We ran harmonic transition-state theory on RPBE//rev-vdW-DF2 on CH3CH2OH(ads) → CH3CHOH(ads) + H(ads) on Ru(0001) at an O precoverage of 9.8 nm⁻² (surface cell area 1.02 nm²) (remark: the barrier may be too high, as the path starts above the reactants' lowest state; any barrier to entering the layer is left out) and found that its log10 of the reactive sticking probability at 300 °C, assuming no blocking by the layer is -13.4.

We ran PBEsol ΔSCF on r²SCAN+rVV10 geometries on a surface Ni atom (bonded to 4 Si, and to Zr of the adsorbate; level with the adsorbate-free surface's top heavy atom) beside intact adsorbed ZrCp(NMe2)3 on clean (010) face of orthorhombic NiSi (Pnma, shortest axis b) (coverage = 0.44/nm2) (remark: its lab check passed, but had no case like this; the thin slab distorts; the surface is metastable, as it has a lower form; partly dissociated, with a bond stretched by over 18%) and found that its ΔE_B(Ni 2p3/2) relative to the substrate line is -0.73 eV.

When an O atom (bonded to 4 Zn; 3.77 Å from the defect) at an O vacancy (charge +2; the missing O was bonded to 4 Zn; nearest metals Zn at 2.0 Å, Zn at 2.2 Å, Zn at 2.6 Å, Zn at 2.9 Å and Zn at 3.3 Å) in amorphous gallium-zinc oxide (1:5 Ga:Zn) is calculated with HSE06 on r²SCAN geometries (remark: such values missed their lab check; a learned potential made the glass; the sign means little, as η is near 1), the ¹⁷O quadrupolar coupling constant C_Q is -1.55 MHz.

When gaseous Ir(Me-amd)(C2H4) (name: (N,N'-dimethylacetamidinato)(ethylene)iridium) is calculated with binary-encounter-Bethe (BEB) theory on G0W0 levels//ωB97X-D3(BJ) (remark: not checked against measurements), the Maxwellian electron-impact ionization rate coefficient at T_e = 2 eV is 3e-15 m³/s, the Maxwellian electron-impact ionization rate coefficient at T_e = 3 eV is 1.5e-14 m³/s, the Maxwellian electron-impact ionization rate coefficient at T_e = 5 eV is 6.5e-14 m³/s and the Maxwellian electron-impact ionization rate coefficient at T_e = 10 eV is 2.6e-13 m³/s.